Ag9 Mg5 (space group Cm), (010) surface by r2SCAN => surface energy σ 1.0 J/m2
cubic RbCdF₃ (space group Pm3̄m) by r2SCAN => calculated smallest direct gap 5.62 eV